Simulation summary

1. α-CoI2 (P-3m1): HSE06 calculated least direct gap 2.76 eV